{"compound": "α-cristobalite SiO₂(101) surface with 4.9 single silanols/nm²", "system": "etch step (*NH)SiF(CH3)2 + HF(g) + NH3(g) → *NH2 + NH3(g) + SiF2(CH3)2(g) (HF breaking the last Si-N back bond, with NH3 as the proton's relay), in-plane cell area of 1.63 nm²", "method": "r2SCAN+rVV10", "remark": "this method missed its lab check on barriers; a higher saddle may lie on the way", "E_TS (relative to separated reactants) [eV]": -1.05, "reverse barrier height measured from the adsorbed product state [eV]": 0.32}
{"compound": "HfO₂", "space_group": "Pca2₁", "system": "silicon-titanium pair (Si_Hf–Ti_Hf), charge +1, spin 1/2, about C1 symmetry, nucleus: Ti with 6 O at 1.84 to 2.24 Å, part of the defect, 5.13 Å from the atom with the most spin", "method": "PBEsol on HSE06 geometries", "remark": "not checked against measurements; a lower, rearranged state exists; the electron may be partly the host's own", "nuclear quadrupole coupling constant C_Q of ⁴⁷Ti [MHz]": 23.6}
{"compound": "interface model of monoclinic HfO₂(001) on a-SiO₂", "system": "Hf atom (bonded to 5 O at 1.96 to 2.17 Å; 1.9 Å from the defect's centre; 1.7 Å into the monoclinic HfO2 from the interface) at an O vacancy (charge +1; spin moment 1 μB; 0.8 Å into the monoclinic HfO2 from the interface) in a stack", "method": "HSE06 hybrid DFT", "remark": "one small model of the interface", "IAO partial charge on Hf in the ground state [e]": 1.36}
{"compound": "Al₃Ni₂", "space_group": "P3̄m1", "system": "unsupported nanowire of diameter 0.61 nm with its axis along [101̄0], made, wire stoichiometry Al₉Ni₆, 15 atoms in the 1D unit cell", "method": "r2SCAN meta-GGA", "average bond length change upon relaxation from the ideal cut [%]": -2.1, "maximum transverse internuclear separation d_max in the wire [Å]": 4.9}
{"compound": "AlN", "system": "rhenium replacing aluminum (Re_Al), total spin moment of 1 μB in the +3 charge state and 2 μB in the +2 charge state", "method": "DD-r2SCAN", "remark": "such values missed their lab check", "vertical luminescence energy for conduction-band electron capture, initial defect charge +3 [eV]": 4.95, "vertical photoionization energy for electron emission from charge state +2 [eV]": 6.53, "vertical photoluminescence energy for hole capture at charge +2 [eV]": 0.12, "Franck-Condon photoionization energy for hole release from charge +3 [eV]": 1.70}
{"compound": "amorphous indium-gallium oxide (3:1 In:Ga)", "system": "O atom (bonded to 2 In and 1 Ga; 3.66 Å from the defect) at interstitial H (charge -1; as a hydroxyl; nearest metals Ga at 2.3 Å, In at 2.7 Å, In at 2.8 Å, In at 2.9 Å and In at 3.1 Å)", "method": "LAK on r2SCAN geometries", "remark": "such values missed their lab check; a learned potential made the glass; metals trap two of the electrons, and in HSE06 such forms are almost never as stable as charge +1; includes a lasting rearrangement of the glass", "¹⁷O quadrupolar coupling constant C_Q [MHz]": 4.99}
{"compound": "molybdenum at the Σ5 (001) twist grain boundary in face-centered cubic iridium", "system": "Γ = 1/0.74 atoms/nm²", "method": "DFT (PBEsol)", "remark": "only its sign in r2SCAN was checked against measurements", "Δ(2γ_int) per solute atom in the Rice-Wang model, solute at its most stable site on either fracture surface (negative = embrittling) [eV]": -0.10}
{"compound": "a-In–Ga–Zn–O with cation ratio In:Ga:Zn = 2:1:3", "system": "O atom (bonded to 1 In and 3 Zn; 3.49 Å from the defect) at interstitial H (charge +1; as a hydroxyl; nearest metals In at 2.5 Å, Zn at 2.6 Å, In at 2.6 Å, Zn at 2.7 Å and Zn at 2.8 Å)", "method": "HSE06 on r2SCAN geometries", "remark": "such values missed their lab check; a learned potential made the glass", "¹⁷O quadrupolar coupling constant C_Q [MHz]": 2.32}
{"compound": "reaction Mo(CH2CHCH2)Cp(CO)2* → Mo(cyclo[CCHCHCHCH])(CH2CHCH2)(CO)2* + H* on Mo(110) precovered with 4.6 O per nm²", "system": "A = 1.75 nm²", "method": "optB88-vdW//rev-vdW-DF2", "remark": "the same calculation in rev-vdW-DF2 missed its lab check on clean surfaces' barriers; the barrier may be too high, as the path starts above the reactants' lowest state", "energy barrier for the surface reaction from the adsorbed initial state [eV]": 1.64, "change in apparent activation energy relative to the clean surface, both measured from the gas phase [eV]": 0.99}
{"compound": "amorphous gallium-zinc oxide (5:1 Ga:Zn)", "system": "O atom (bonded to 3 Ga; 3.22 Å from the defect) at an O vacancy holding one H (charge -1; as H on metal; the missing O was bonded to 2 Ga and 1 Zn; nearest metals Ga at 1.4 Å, Ga at 1.8 Å, Zn at 2.8 Å, Ga at 3.2 Å and Ga at 3.3 Å)", "method": "r2SCAN meta-GGA", "remark": "such values missed their lab check; a learned potential made the glass; metals trap two of the electrons", "¹⁷O quadrupolar coupling constant C_Q [MHz]": -3.41, "asymmetry parameter of the nuclear quadrupole interaction": 0.81}
{"compound": "reaction Al(CH3CH(CH2)CH3)3* → Al(CH3CH(CH2)CH3)2* + CH3CH(CH2)CH3* on Al-terminated RuAl(100) precovered with 6.2 CO per nm²", "system": "A = 1.61 nm²", "method": "RPBE//rev-vdW-DF2", "remark": "the barrier may be far too high, as the path may not begin at the reactant's lowest pose; the layer rearranges into a higher form than its reference, and a lower one may exist; the clean surface was searched harder than the layer; only an estimate, as no saddle converged; it binds differently on the clean surface", "change in apparent activation energy relative to the clean surface, both measured from the gas phase [eV]": 2.28}
{"compound": "amorphous indium-zinc oxide (1:2 In:Zn)", "system": "O atom (neighbours Zn at 1.88 Å (which has 4 O), In at 2.10 Å (5 O), In at 2.13 Å (5 O)), pristine, quenched model 4, 1 eV broadening, energies calibrated against the measured ZnO peak", "method": "r2SCAN with half a core hole", "remark": "not checked against measurements; a learned potential made the glass", "O K-edge XANES peak height (absolute cross section, peak 1 of 3) [Mb]": 1.07, "O K-edge XANES peak height (absolute cross section, 2nd of 3 peaks) [Mb]": 1.04, "σ_peak (O K-edge XAS, peak 3 of 3) [Mb]": 0.80}
{"compound": "elementary step Rh(hfac)(CO)₂* → Rh(CF₃C(O)CC(CF₃)O)(CO)₂* + H* on Zn-precovered Rh(111) (15.9 Zn/nm²)", "system": "1.57 nm² cell, hfac: hexafluoroacetylacetonate", "method": "RPBE//rev-vdW-DF2", "remark": "the barrier may be too high, as the path starts above the reactants' lowest state", "apparent activation barrier, referenced to the gas-phase reactant [eV]": 4.09, "change in apparent activation energy relative to the clean surface, both measured from the gas phase [eV]": 3.21}
{"compound": "4H-CSi", "space_group": "P6₃mc", "system": "boron-vacancy pair (B_Si–V_Si), ground-state structure at each charge state q", "method": "HSE06 hybrid DFT", "remark": "the spin is unsure; the pair may not be bound; not checked against measurements", "(-1/-2) charge transition level above the VBM at -1.5% hydrostatic volume change [eV]": 1.751, "(-1/-2) charge transition level above the VBM at +1.5% hydrostatic volume change [eV]": 1.781, "thermodynamic transition level ε(-1/-2) relative to the valence band maximum under -2% biaxial strain in the (001) plane [eV]": 1.677, "thermodynamic transition level ε(-1/-2) relative to the valence band maximum under +2% biaxial strain in the (001) plane [eV]": 1.700, "(-1/-2) charge transition level above the VBM at -1% strain under uniaxial stress along [100], most favorable defect orientation [eV]": 1.695, "(-1/-2) charge transition level above the VBM at +1% strain under uniaxial stress along [100], most favorable defect orientation [eV]": 1.744}
{"compound": "dissociation of adsorbed CH₂CHCH into adsorbed CHCHCH and H on Ni/Si-terminated NiSi(010) (b < a < c setting)", "method": "r2SCAN+rVV10//rev-vdW-DF2", "remark": "not checked against measurements", "reaction energy at infinite separation of the adsorbed species [eV]": 0.06}
{"compound": "interstitial oxygen in low-density amorphous InGaZnO₄ (5.53 g/cm³)", "system": "at a site where it rests at charge 0 as a peroxide ion, with O bonded to Zn at 2.00 Å, In at 2.16 Å, and O bonded to Zn at 2.06 Å, Zn at 2.11 Å, In at 2.28 Å", "method": "HISS", "remark": "a learned potential made the glass; not checked against measurements, and a related check on crystals missed; one site in one model; includes a lasting rearrangement of the glass", "(2−/0) level's depth below the conduction band minimum [eV]": 1.23, "(2−/0) level relative to the valence band maximum [eV]": 2.21}
{"compound": "beta-Ga₂O₃", "space_group": "C2/m", "system": "beryllium replacing gallium (Be_Ga), tetrahedrally coordinated Ga site, charge state +1, free-carrier scattering neglected, defect concentration 1 × 10²⁰ cm⁻³", "method": "r2SCAN + T-matrix and Boltzmann transport", "remark": "this method missed its lab check on dopants that give free carriers; the longest shear waves are probably too slow", "mean inverse phonon lifetime at 1 THz from the defect mass difference alone [ns⁻¹]": 0.057}
{"compound": "SiH₄ on Ni-terminated δ-Ni₂Si(100) (b < a < c setting) with 2.9 PF₃ nm⁻² preadsorbed", "system": "A = 1.05 nm²", "method": "r2SCAN+rVV10//rev-vdW-DF2", "remark": "the same calculation in rev-vdW-DF2 missed its lab check on clean surfaces", "adsorption energy E_ads (negative = bound) [eV]": -1.93, "adsorption energy penalty vs. the clean surface (positive = weaker binding) [eV]": 0.08}
{"compound": "O(2×2)/Ru(0001) surface with hcp-site O at 1/4 ML coverage", "system": "N atom (bonded to 2 C and Mo, and to Ru of the surface; one of 2 alike) of intact adsorbed Mo(NtBu)2(NMe2)2, 0.57 nm⁻² coverage", "method": "r2SCAN ΔSCF on r2SCAN+rVV10 geometries", "remark": "not checked against measurements", "core-level N 1s binding-energy shift (relative to N bonded to 2 C and Mo in gaseous Mo(NtBu)2(NMe2)2, after adding the adsorbate-free surface's work function) [eV]": 0.10, "initial-state part of the N 1s shift (relative to N bonded to 2 C and Mo in gaseous Mo(NtBu)2(NMe2)2, after adding the adsorbate-free surface's work function) [eV]": 2.36, "final-state (screening) part of the N 1s shift (relative to N bonded to 2 C and Mo in gaseous Mo(NtBu)2(NMe2)2, after adding the adsorbate-free surface's work function) [eV]": -2.26}
{"compound": "bare rutile SnO2(110)", "system": "band of the Mo-O stretch of O bonded to Mo and Sn (one mode per cell) at the reacting site after the step MoO2Cl2 → MoO2Cl* + Cl*, 1.3 nm² cell", "method": "DFT (PBEsol)", "remark": "not checked against measurements; the product may have lower forms", "IR intensity per cell from the dynamic dipole normal to the surface [km/mol]": 17}
{"compound": "a-In–Ga–Zn–O with cation ratio In:Ga:Zn = 1:2:1", "system": "O atom (bonded to 3 Ga; 2.85 Å from the defect) at interstitial H (charge +1; as a hydroxyl; nearest metals Ga at 2.3 Å, Ga at 2.4 Å, In at 2.8 Å, Ga at 2.9 Å and In at 3.0 Å)", "method": "r2SCAN meta-GGA", "remark": "such values missed their lab check; a learned potential made the glass; includes a lasting rearrangement of the glass; the sign means little, as η is near 1", "¹⁷O quadrupolar coupling constant C_Q [MHz]": 5.58, "asymmetry parameter of the nuclear quadrupole interaction": 0.94}
{"compound": "a-In–Ga–Zn–O with cation ratio In:Ga:Zn = 2:1:1", "system": "O atom (bonded to 3 In and 1 Ga at 1.82 to 2.53 Å), quenched sample no. 8, free of defects", "method": "HSE06 on r2SCAN geometries", "remark": "such values missed their lab check; a learned potential made the glass", "¹⁷O quadrupolar coupling constant C_Q [MHz]": -4.57}
{"compound": "InP", "system": "boron-hydrogen pair (B_In–Hᵢ), charge +1, C3v symmetry, local vibrational mode: the 2nd highest of 10, 2-fold degenerate", "method": "PBEsol at r2SCAN's lattice", "ω_harm (64-site cell, 1 k-point) [cm⁻¹]": 646}
{"compound": "β-N₄Si₃", "system": "carbon replacing silicon (C_Si), total spin moment of 1 μB in the +1 charge state and 0 μB in the 0 charge state", "method": "HSE06 hybrid DFT", "generalised configuration coordinate offset ΔQ between the +1 and 0 charge states [amu^½ Å]": 3.86, "peak atomic displacement for the +1/0 charge-state pair [Å]": 0.67}
{"compound": "clean strained-Si (001) surface (2×1, +3.0% in-plane strain)", "system": "reaction Al (second layer) + Si (top layer) → Al (top layer) + Si (second layer) (direct exchange between the top two layers; the two bonded atoms swap places directly, with no adatom or vacancy to help), surface supercell of 2.51 nm²", "method": "RPBE//r2SCAN+rVV10", "remark": "not checked against measurements; a bare dimer is flat rather than buckled in some state; its electronic state is in doubt; on this stretched face a flat dimer may be lower", "barrier of the reverse reaction, largest rise from a local minimum to a saddle point [eV]": 1.90}
{"compound": "ZrO₂:Be (Pca2₁, 3.12% cation-site substitution, 1.56% of O sites vacant for charge balance)", "system": "(111) layer biaxially strained by -2%, one Zr₃₁BeO₆₃ quasirandom cell, no configurational averaging", "method": "HSE06 on r2SCAN+rVV10 geometries", "remark": "not checked against measurements", "theoretical VBM–CBM gap (counting any defect levels) [eV]": 5.09}
{"compound": "Al on Zr's site near the interface of amorphous ZrO2 on amorphous Al2O3", "system": "1.3 Å into the amorphous ZrO2 from interface 1, at a site bonded to 7 O", "method": "HISS", "remark": "one site in one model; a metastable level in HSE06; not converged with the cell's size; the same calculation in HSE06 missed its lab check", "(0/-1) charge transition level above the a-ZrO₂ VBM [eV]": 1.48}
{"compound": "HfZrO4", "space_group": "Pc", "system": "Si on Hf's site next to W on Hf's site, polar orthorhombic phase, Hf and Zr in alternate (001) planes, charge +2, C1 symmetry, atom: the defect's Si, with 4 O as neighbours", "method": "r2SCAN meta-GGA", "on-site force constant along the stiffest axis (all other atoms fixed) [eV/Å²]": 40.5, "second-largest eigenvalue of the single-atom Hessian (all other atoms frozen) [eV/Å²]": 37.5, "self-force constant along the softest principal axis with the rest of the lattice frozen [eV/Å²]": 27.1}
{"compound": "bare InN(112̄0) surface", "system": "reaction N2H4(g) → NH2* + NH2* (dissociative adsorption; NH2 goes to the N atom and NH2 to the In atom) at two bonded surface atoms (bare In and bare N), surface supercell of 1.40 nm²", "method": "transition-state theory on RPBE//r2SCAN+rVV10", "remark": "r2SCAN+rVV10 missed its lab check on barriers; a higher saddle may lie on the way", "log10 of the reaction rate per free site in s⁻¹ from the gas at 1 Torr and 550 °C": -10.3, "log10 of the reaction rate per free site in s⁻¹ from the gas at 1 Torr and 700 °C": -8.4, "log10 k (s⁻¹) for barrier crossing from the adsorbed state, 400 °C": -8.3, "log10 k (s⁻¹) for barrier crossing from the adsorbed state, 550 °C": -4.2, "log10 k (s⁻¹) for barrier crossing from the adsorbed state, 700 °C": -1.3}
{"compound": "gas-phase addition WO2Cl2 + SiCl(CH3)3 → WO(Si(CH3)3(O))Cl3", "method": "ωB97X-D3(BJ)", "entropy of activation at 298 K and 1 bar (singlet pathway, from separated reactants) [J/(mol K)]": -181.9, "ΔE_ZPE (singlet TS minus separated reactants) [kJ mol⁻¹]": 3.4}
{"compound": "(La, W)-codoped t-ZrO₂ (P42/nmc) with dopants on 6.25% and 3.12% of cation sites, respectively", "system": "0 GPa, Zr₂₉La₂WO₆₄ quasirandom supercell, single configuration", "method": "DFT-LDA", "remark": "the same calculation in r2SCAN+rVV10 missed its lab check", "total energy difference with respect to the polar Pca2_1 polymorph [meV per formula unit]": -21.1}
{"compound": "the gas-phase dissociation CrO2(NEtMe)2 → CrO2(NEtMe) + NEtMe", "method": "B2GP-PLYP-D3(BJ)//ωB97X-D3(BJ)", "remark": "not checked against measurements; the double hybrid and the other functionals disagree; spin-contaminated", "bond strength (BDE, 0 K) [eV]": 4.44}